Computed values

Calculations on spinel Sc2CdSe4 with GGA-PBEsol (remark: without LO-TO splitting) yield a top optical phonon of 297 cm-1.
Calculations on Al8NP7 (space group P-4m2) with r²SCAN yield a volume of 18.9 Å³/atom.
With rVV10, we obtain for Zr3Te4Se2 (space group Cm) a density of states within about 0.4 eV of the Fermi level of 0.305 states/eV per atom, a shear modulus (Hill average) of 18.87 GPa, a Young's modulus (Hill average) of 46.64 GPa, a highest zone-centre vibration of the computed cell of 217.7 cm⁻¹ and a Poisson's ratio (Hill average) of 0.236.
With r2SCAN+SOC, we obtain for Sn4AsBr5 (space group C2/m) (remark: doubtful: it includes the strain energy of another functional's geometry) an energy of formation of -0.65 eV/atom.
With PET-OMat-S (machine-learned potential), we obtain for Nb5Pt (space group Cmmm) a lowest optical phonon at the zone centre (negative if imaginary) of 91.62 cm⁻¹.
Calculations on Ga7P3Bi2Sb2 (space group R3m) with r²SCAN yield a density of 5.701 g/cm³, a mean distance to the nearest neighbour of 2.494 Å, a lattice constant a of 4.175 Å, a lattice constant c of 71.90 Å and a mean distance from the Bi site to its 4 nearest neighbours of 2.670 Å.
Calculations on RhCuAl2 (space group P4/mmm) with r²SCAN yield a lowest optical phonon at the zone centre (negative if imaginary) of 101.2 cm⁻¹.
With r²SCAN, we obtain for Co4HfTaSi4 (space group Cmmm) a volume of 12.7 Å³/atom.
With mBEEF, we obtain for ZrTiTe4 (space group C2/m) (+1.2% uniaxial strain along [100]) a density of states within about 0.2 eV of the Fermi level of 0.316 states/eV per atom.
With SevenNet-l3i5+D3(BJ) (machine-learned potential), we obtain for CsTaOBrF3 (space group P1, No. 1) a bulk modulus of 15 GPa.
Calculations on ordered Sn0.25Si0.75 (space group P-3m1, No. 164) with HSE yield a calculated smallest direct gap of 0.597 eV.
Calculations on Zr2SnS6 (space group C2/m, No. 12) with rVV10 yield a lowest optical phonon at the zone centre (negative if imaginary) of 50.41 cm⁻¹.